Computed values

Co (Im-3m) by r²SCAN -> net magnetic moment μ 1.98 μ_B/atom; vs expt.: saturation moment per atom = 1.41 μB (bcc)
ordered Sc₀.₅Al₀.₅N (P4/mmm), biaxially strained by -1.6% in the (110) plane by LDA -> hole effective mass mh* harmonically averaged over directions 0.238 m_e, energy relative to the unstrained structure 8.180 meV atom⁻¹, average in-plane normal stress (+ tensile, − compressive) -8.786 GPa